r²SCAN+rVV10 gives a Li atom occupying a Si lattice site (Li_Si) in BaSi2 (P6/mmm, No. 191) (1 in 24) a density of states within about 0.4 eV of the Fermi energy of 0.438 states/eV per atom.
LDA gives an As atom occupying a Si lattice site (As_Si) in Ni2La2GeSi (P4mm, No. 99) (1 in 4) a density of states within about 0.4 eV of the Fermi energy of 0.802 states/eV per atom.